formula & space group & case & measured & method & result \\
\hline
BaAg$_2$AlTe$_4$ & I$\bar{4}$2m & - & - & PET-MAD-S 1.6 (machine-learned potential) & Voigt–Reuss–Hill shear modulus 13.83 GPa; VRH Young's modulus 36.75 GPa; elastic constant C$_{11}$ 70.19 GPa; elastic constant C$_{12}$ 41.16 GPa; elastic constant C$_{13}$ 22.79 GPa; elastic constant C$_{33}$ 36.72 GPa \\
Cs$_2$LiCrH$_6$ & P$\bar{3}$m1 & on the lattice of Rb2LiCrH6 & - & CAM-B3LYP & magnetization M 0.30 μ_B/atom \\
WS2 & P-6m2 & at 1 GPa & WS2 (phase not stated) at ambient pressure: smallest direct gap 1.93 eV (single crystal, 5 K, exciton transition at K point, optical absorption) & DSH & calculated smallest direct gap 2.442 eV \\
tetrataenite (NiFe) & - & +1.12% shear strain between [100] and [001] & unstrained Fe0.5Ni0.5 (alloy, Fm-3m): saturation moment per atom 1.56 μB (single crystal, 300 K, disordered, volume magnetization) & rev-vdW-DF2+SOC & magnetization M 1.55 μ_B/atom \\